subsurface interstitial O under the Si-terminated C49-TiSi2(021) surface, axes a < c < b, the most weakly bound atom of an adsorbed layer of 9.8 O atoms/nm² (8 per cell), with the others left on the surface, most stable site up to 2.37 Å deep by rev-vdW-DF2 (remark: the real surface would probably be partly covered by its own adatoms; the layer reconstructs the surface, and other reconstructions may be lower; a whole plane shifted sideways, so it may depend on the slab's size; metastable, as a structure with another adatom moved lies over 1 eV lower) => largest displacement of a host atom (in the cell, from all its O atoms together) 1.04 Å, strain energy of the host lattice (in the cell, from all its O atoms together) 4.67 eV
subsurface fluorine occupying an interstitial position in Al-terminated Al3Ti(110), 1.4 F nm⁻², minimum-energy site for 2.15 Å ≤ depth ≤ 5 Å by rev-vdW-DF2 => largest displacement of a host atom 0.39 Å, strain energy of the host lattice 1.01 eV
subsurface interstitial B under the Si/Ti-terminated Ti5Si3(0001) surface, 2.1 B atoms/nm², most stable site 2.15 to 4.3 Å deep by rev-vdW-DF2 => largest displacement of a host atom 0.07 Å, strain energy of the host lattice 0.06 eV
the transition state for diffusion of H into the ferromagnetic Ni(111) surface, the most weakly bound atom of an adsorbed layer of 10.5 H atoms/nm² (5 per cell), with the others left on the surface, between its most stable site on the surface and that up to 2.15 Å deep by rev-vdW-DF2 => largest displacement of a host atom (in the cell, from all its H atoms together) 0.18 Å, strain energy of the host lattice (in the cell, from all its H atoms together) 0.29 eV